We ran HSE06+BSE on TlSrF3 [No. 221] (at the lattice parameters of TlYbF3) and found that its median energy of optical transitions is 7.039 eV.
When silver indium telluride (AgInTe2) [No. 4] is calculated with HSE, the median energy of optical transitions is 4.056 eV.
When KCN [Cc] (at 2 GPa) is calculated with r²SCAN, the median energy of optical transitions is 10.94 eV.
When magnesium hexafluorogermanate (MgGeF6) [No. 163] (at the lattice parameters of MgTiF6) is calculated with GGA-PBEsol, the median energy of optical transitions is 14.14 eV.
When AgGaO2 [Pna21] (+3.6% shear strain between [001] and [010]) is calculated with GGA-PBEsol, the median energy of optical transitions is 3.983 eV, the strain energy E_s is 1.024 meV/atom and the tangential stress is 0.678 GPa.
When Al6PAs5 [R3] (on the lattice of Ga6PAs5) is calculated with r²SCAN, the median energy of optical transitions is 4.973 eV.
We ran GGA-PBEsol on ordered Mg0.5Hg0.25Zn0.25S [No. 8] (biaxially strained by -1.5% in the (010) plane) and found that its median energy of optical transitions is 5.845 eV, its strain energy E_s is 3.256 meV/atom and its mean in-plane stress σ_∥ (positive = tensile) is -1.449 GPa.
We ran r²SCAN on ordered Hf0.25Ti0.75O2 [No. 89] (at the lattice parameters of HfZr3O8) and found that its median energy of optical transitions is 5.596 eV.
We ran LAK on SrMgSn2Se4 [No. 65] and found that its median energy of optical transitions is 2.359 eV.
We ran GGA-PBEsol on Pb3Te2Br2 [C2/m] (-1.5% biaxial strain in the (001) plane) and found that its median energy of optical transitions is 2.850 eV, its strain energy E_s is 2.904 meV/atom and its mean in-plane stress σ_∥ (positive = tensile) is -0.816 GPa.
When ordered CaCd0.5Zn0.5Se2 [No. 42] is calculated with r²SCAN50, the median energy of optical transitions is 8.854 eV.
When PbHfS3 [R-3] (on the lattice of BaHfS3) is calculated with r²SCAN, the median energy of optical transitions is 4.230 eV.
We ran rev-vdW-DF2 on molybdic oxide-II [No. 11] and found that its median energy of optical transitions is 5.179 eV.
When Pb2ZnGe2O7 [P-421m] (at 6 GPa) is calculated with GGA-PBEsol, the median energy of optical transitions is 7.066 eV.
We ran r²SCAN+D3(BJ) on BPH5Br [No. 36] and found that its median energy of optical transitions is 9.127 eV.
When InAl2GaAs2Sb2 [Cm] is calculated with mBJ, the median energy of optical transitions is 4.065 eV.
We ran SCAN+rVV10 on Ga6TeSe2S3 [P3m1] and found that its median energy of optical transitions is 5.157 eV.
When BeMg2SeTe2 [Imm2] (+2.4% biaxial strain in the (010) plane) is calculated with GGA-PBEsol, the median energy of optical transitions is 5.025 eV, the strain energy E_s is 7.249 meV/atom and the mean in-plane stress σ_∥ (positive = tensile) is 1.809 GPa.
We ran GGA-PBEsol on Ba2BiSbO6 [No. 148] and found that its median energy of optical transitions is 6.669 eV.
When PbHg2Zn3Se6 [No. 25] (at the lattice parameters of CdHg2Zn3Se6) is calculated with Hartree-Fock, the median energy of optical transitions is 11.13 eV.
We ran r²SCAN+D3(BJ) on InBiSb2S3Te3 [No. 8] (Cm site ordering, fraction of unlike pairs = 67%) and found that its median energy of optical transitions is 2.315 eV and its energy relative to the ordered Pm structure is -3.396 meV/atom.
When BaAgPO4 [P-42c] is calculated with GGA-PBEsol, the median energy of optical transitions is 9.688 eV.
We ran SCAN on tetragonal indium monotelluride and found that its median energy of optical transitions is 3.141 eV.
When rock salt zinc(II) sulfide [No. 225] is calculated with r²SCAN, the median energy of optical transitions is 5.273 eV.
When Ca2TeSe2 [No. 139] is calculated with GGA-PBEsol, the median energy of optical transitions is 3.469 eV.
We ran GGA-PBEsol on BeHg3TeS3 [No. 38] and found that its median energy of optical transitions is 3.301 eV.
We ran HSE06+BSE on Pb3ZnS4 [P-43m] (on the lattice of Pb3ZnSe4) and found that its median energy of optical transitions is 3.952 eV.
When Y3GaO6 [No. 36] (at a pressure of 2.5 GPa) is calculated with GGA-PBEsol, the median energy of optical transitions is 9.037 eV.
When BNH5Cl [No. 36] is calculated with r²SCAN+D3(BJ), the median energy of optical transitions is 11.27 eV.
When SiS2 [I4/mcm] is calculated with rev-vdW-DF2, the median energy of optical transitions is 6.796 eV.
When zinc blende magnesium selenide [No. 216] (+3% biaxial strain parallel to (001), zero out-of-plane strain) is calculated with mTASK, the median energy of optical transitions is 9.241 eV.
When ordered KLi2Sb0.5As0.5 [No. 25] is calculated with GGA-PBEsol, the median energy of optical transitions is 3.410 eV.